Simulation summary

At the DFT-r2SCAN level, amorphous Hf74Nb14Si12 oxide (remark: a learned potential made the glass) shows a static dielectric constant of 16.8.
According to DFT-HSE06, a-Se0.421Ge0.39S0.189 (remark: a learned potential made the glass) has a theoretical gap without tail states of 2.23 eV.
At the r2SCAN with HSE06's shift level, amorphous Ga49Si29In22 oxide (remark: a learned potential made the glass) shows a theoretical Tauc gap of 3.62 eV and a refractive index at 633 nm of 1.790.
At the DFT-r2SCAN level, Mo0.5Al0.29Ni0.21 metallic glass (remark: a learned potential made the glass) shows a density of 7.831 g/cm³, a mean coordination of 12.4, a mean bond length of 2.749 Å and a formation energy of -0.0319 eV/atom.
According to r2SCAN with HSE06's shift, melt-quenched amorphous ZrO2-Al2O3-Ta2O5 (21.4 mol% Al2O3 and 4.4 mol% Ta2O5, balance ZrO2) (remark: a learned potential made the glass) has a theoretical Tauc gap of 5.20 eV and a refractive index at 633 nm of 2.027.
According to r2SCAN with HSE06's shift, a-Ge0.41Se0.3Te0.29 (remark: a learned potential made the glass) has a refractive index at 1550 nm of 3.825.
At the r2SCAN+rVV10 level, a-Zn0.52Ga0.22In0.2Sn0.06O1.27 (remark: a learned potential made the glass) shows a density of 5.890 g/cm³, a Young's modulus of 103 GPa, a mean coordination of the cations of 4.70, a mean bond length of 2.016 Å and a formation energy of -1.73 eV/atom.
According to r2SCAN with HSE06's shift, amorphous zirconium silicon oxynitride (Zr0.57Si0.43O1.172N0.552) (remark: a learned potential made the glass) has a theoretical Tauc gap of 3.78 eV and a refractive index at 633 nm of 2.150.
At the DFT-r2SCAN level, a-Te0.46Se0.29Ge0.15As0.1 (remark: a learned potential made the glass) shows a static dielectric constant of 17.6.
According to r2SCAN+rVV10, amorphous Si47H29N18C6 at 2.487 g/cm³ (remark: a learned potential made the glass) has a Young's modulus of 136 GPa, a mean coordination of 3.77, a mean bond length of 2.016 Å, a formation energy of -0.223 eV/atom and a pressure of 7.5 GPa.
According to r2SCAN with HSE06's shift, a-Zr0.65Lu0.35O1.82 (remark: a learned potential made the glass) has a theoretical Tauc gap of 5.13 eV and a refractive index at 633 nm of 2.134.
At the r2SCAN+rVV10 level, amorphous silicon-nitrogen-hydrogen (83 at.% Si, 10 at.% N and 7 at.% H, density 2.191 g/cm³) (remark: a learned potential made the glass) shows a Young's modulus of 103 GPa, a mean bond length of 2.284 Å, a formation energy of 0.110 eV/atom and a pressure of -3.0 GPa.
At the DFT-r2SCAN level, amorphous hafnium aluminum oxynitride (Hf0.59Al0.41O1.563N0.155) (remark: a learned potential made the glass) shows a static dielectric constant of 15.9.
At the r2SCAN+rVV10 level, amorphous Ge33Te49S18 (remark: a learned potential made the glass) shows a density of 4.776 g/cm³, a Young's modulus of 21.0 GPa, a mean coordination of 2.70, a mean bond length of 2.549 Å and a formation energy of -0.0266 eV/atom.
At the r2SCAN+rVV10 level, amorphous Si86Ba14 oxide (remark: a learned potential made the glass) shows a density of 2.853 g/cm³, a Young's modulus of 59.4 GPa, a mean coordination of the cations of 4.46, a mean bond length of 1.903 Å and a formation energy of -3.02 eV/atom.
According to r2SCAN+rVV10, a-Se0.58Sb0.3Te0.12 (remark: a learned potential made the glass) has a density of 5.244 g/cm³, a Young's modulus of 19.3 GPa, a mean bond length of 2.642 Å and a formation energy of -0.113 eV/atom.
At the r2SCAN+rVV10 level, a-InZnOx (In:Zn = 51:49) (remark: a learned potential made the glass) shows a density of 6.246 g/cm³, a Young's modulus of 99.0 GPa, a mean coordination of the cations of 4.83, a mean bond length of 2.087 Å and a formation energy of -1.66 eV/atom.
At the r2SCAN+rVV10 level, a-Hf0.5La0.38Al0.12O1.75 (remark: a learned potential made the glass) shows a density of 7.533 g/cm³, a Young's modulus of 114 GPa, a mean coordination of the cations of 6.30, a mean bond length of 2.244 Å and a formation energy of -3.71 eV/atom.
According to DFT-r2SCAN, a-La0.88Ti0.12O1.56 (remark: a learned potential made the glass) has a static dielectric constant of 26.7.
According to r2SCAN with HSE06's shift, a-Zn0.66Hf0.25In0.09O1.29 (remark: a learned potential made the glass) has a refractive index at 633 nm of 2.045.
At the r2SCAN+rVV10 level, amorphous Si65C25O10 at 2.229 g/cm³ (remark: a learned potential made the glass) shows a Young's modulus of 118 GPa, a mean bond length of 2.068 Å, a formation energy of -0.116 eV/atom and a pressure of -5.6 GPa.
According to r2SCAN+rVV10, melt-quenched amorphous In2O3-SnO2-ZrO2 (30.7 mol% In2O3 and 30.1 mol% ZrO2, balance SnO2) (remark: a learned potential made the glass) has a density of 6.531 g/cm³, a Young's modulus of 119 GPa, a mean coordination of the cations of 5.96, a mean bond length of 2.128 Å and a formation energy of -2.23 eV/atom.
At the r2SCAN+rVV10 level, amorphous Hf54Al46 oxide (remark: a learned potential made the glass) shows a density of 6.998 g/cm³, a Young's modulus of 147 GPa, a mean coordination of the cations of 5.50, a mean bond length of 1.991 Å and a formation energy of -3.50 eV/atom.
At the DFT-r2SCAN level, a-Al0.63La0.3Ti0.07O1.53 (remark: a learned potential made the glass) shows a static dielectric constant of 14.0.